Formula	Symmetry	System	Theory	Result
β-MoGe2	-	Al-on-Ge substitution (Al_Ge), 1 out of 18	GGA-PBEsol	ΔE_sub -0.3 eV
Sr3SeF3	R-3	neutral native Se interstitial (Se_i), pure-element reservoirs, 28-atom supercell	HSE06 hybrid DFT	E_f -4.9 eV
Co2Ni3As2	-	(010)-oriented slab, around 11 Å in thickness, indices relative to the ordered structure's axes, outermost Co exchanged for Ru	N12	density of states within about 0.2 eV of the Fermi energy 1.009 states/eV per atom
CsRbMgCrH6	P3m1	-	SevenNet-l3i5 (machine-learned potential)	cell volume per atom 17 Å³/atom
ScGa2AlO6(001) slab	C2/c	10.3 Å thick layer	r2SCAN meta-GGA	electron affinity 3.6 eV
Ba8RhPt3	R-3m	neutral interstitial O atom (O_i), 24-atom simulation cell	GGA-PBEsol	density of states within about 0.4 eV of the Fermi energy 0.575 states/eV per atom
Ca2Mg5As3N2	I4/mmm	neutral Ca vacancy, 24-atom cell	HSE12s	density of states within about 0.4 eV of the Fermi energy 0.497 states/eV per atom
LaBiO3(0001) slab	R-3	9.9 Å thick layer	GGA-PBEsol	electron affinity 0.9 eV